Simulation summary

GeSi₂O₆ in C2, no. 5, [100] axis strained uniaxially by +1.6%; DFT-LDA; elastic strain energy: 0.602 meV/atom; uniaxial stress (tension positive): 1.018 GPa
Zn₂SSe in P3m1, no. 156, -1.5% isotropic strain within the (0001) plane; DFT-LDA; elastic strain energy: 4.751 meV/atom; ⟨σ∥⟩ (tension positive): -2.411 GPa
orthorhombic LaTaO₄, +1.2% isotropic strain within the (001) plane; PET-OMAD-S+D3(BJ) (machine-learned potential); elastic strain energy: 3.094 meV/atom; ⟨σ∥⟩ (tension positive): 3.020 GPa
Pt₂Al₉ in P2₁/c, no. 14, (001) biaxial strain, ε∥ = +2.25%, ε⊥ = 0; PET-OMat-S (machine-learned potential); elastic strain energy: 13.33 meV/atom; ⟨σ∥⟩ (tension positive): 5.348 GPa
alpha-HGaO₂ in Pnma, no. 62, [010] axis strained uniaxially by +0.75%; MACE-MPA-0 (machine-learned potential); elastic strain energy: 0.343 meV/atom; uniaxial stress (tension positive): 1.709 GPa
YRe2SiC in Cmcm, -0.75% uniaxial strain along [100]; PET-OMat-S (machine-learned potential); elastic strain energy: 0.465 meV/atom; uniaxial stress (tension positive): -1.187 GPa
KLiTa₂O₆ in C2, no. 5, (010) biaxial strain, ε∥ = +2%, ε⊥ = 0; GGA-PBEsol; elastic strain energy: 5.141 meV/atom; ⟨σ∥⟩ (tension positive): 3.208 GPa
In₄PAsSb₂ in P3m1, no. 156, -1.5% isotropic strain within the (0001) plane; RPBE; elastic strain energy: 4.188 meV/atom; ⟨σ∥⟩ (tension positive): -1.361 GPa